## Ga4PdIr2Ba (R-3m), (11-20)-oriented surface, slab thickness = 6.4 Å
BEEF-vdW results
work function Φ: 3.97 eV

## Zn5Au (P-62m), (10-10)-oriented surface, slab thickness = 12.4 Å
HSE06 results
work function Φ: 3.75 eV

## AlNb2C MAX phase, Pt at the Al position, 1 out of 8
r2SCAN+SOC results
average DOS within approximately ±0.4 eV of the Fermi level: 0.396 states/eV per atom

## W3GeSi5 (Fmm2), neutral Ge-on-W antisite defect (next to 3 Ge and 7 Si), 27-atom host supercell, chemical potentials taken from the elemental phases
optB86b-vdW results
remark: doubtful: it includes the strain energy of another functional's geometry
formation enthalpy: 4.65 eV